Computed values

formula & space group & theory & remark & mixing energy relative to HfTe and SnTe in the P4/nmm structure [meV per atom] \\
\hline
SnHfTe2 & P4mm, No. 99 & optB88-vdW & doubtful: the cell and its end members may not have kept one structure & 236.4 \\